DFT results

Formula, Functional, Remark, Result
"amorphous Si–B–Ge–Li–O (20.4 at.% Si, 9.1 at.% B, 3.6 at.% Ge, 3.3 at.% Li and 63.5 at.% O)", r2SCAN+rVV10, a learned potential made the glass; this method failed its lab check; its conductivities tend to be low, Allen–Feldman κ at 600 K 0.915 W/m·K
"amorphous Hf–Al–O–N (28.5 at.% Hf, 10 at.% Al, 40.6 at.% O and 20.9 at.% N)", r2SCAN+rVV10, a learned potential made the glass; this method failed its lab check; its conductivities tend to be low, Allen–Feldman κ at 600 K 0.955 W/m·K
amorphous Al60Zr40 oxide, r2SCAN+rVV10, a learned potential made the glass; this method failed its lab check; its conductivities tend to be low, Allen–Feldman κ at 600 K 1.39 W/m·K
amorphous SiN0.205 (2.543 g/cm3), r2SCAN+rVV10, a learned potential made the glass; this method failed its lab check; its conductivities tend to be low, Allen–Feldman κ at 100 K 0.439 W/m·K; Allen–Feldman κ at 150 K 0.598 W/m·K; Allen–Feldman κ at 200 K 0.692 W/m·K; Allen–Feldman κ at 250 K 0.750 W/m·K; Allen–Feldman κ at 400 K 0.828 W/m·K; Allen–Feldman κ at 500 K 0.849 W/m·K